First-principles data

| compound | symmetry | functional | remark | magnetization M [μB/atom] |
|---|---|---|---|---|
| HgZrO₃ | R3̄c, No. 167 | r²SCAN | - | 0.00 |
| BiSc₂SbO₈ | Imm2, No. 44 | r2SCAN+rVV10 | - | 0.00 |
| ordered Ga₁.₅Al₀.₅O₃ | P1̄, No. 2 | r²SCAN | - | 0.00 |
| beta-Sr2SiO4 | P21/c | r²SCAN | - | 0.00 |
| Ra₂InTaO₆ | Fm3̄m, No. 225 | r²SCAN | - | 0.00 |
| LaNbO4 | Pnma | r2SCAN+rVV10 | - | 0.00 |
| tetragonal barium tungstate | - | r²SCAN | - | 0.00 |
| Mg2Pd6B | P-62m | r²SCAN | - | 0.00 |
| EuBi₁₁O₁₁(SO₃)₆F | P1, No. 1 | HSEsol | the magnetic order is undecided | 0.15 |
| Cu₃Sc₂AlO₆ | P3̄m1, No. 164 | r²SCAN | - | 0.00 |
| Ge₉Se₂ | P3̄m1, No. 164 | r2SCAN+rVV10 | - | 0.00 |
| SrRuSn₂ | Cmcm, No. 63 | r²SCAN | - | 0.00 |